Task: estimate the r2SCAN with HSE06's shift result for glassy germanium-silicon-tellurium (49 at.% Ge, 14 at.% Si and 37 at.% Te) (remark: a learned potential made the glass; this method failed a lab check: Tauc gap, between like materials).
Answer: calculated Tauc gap 0.469 eV